Computed values

[revPBE] VNi4Si10 [R-3m]: density of states within about 0.4 eV of the Fermi energy = 0.351 states/eV per atom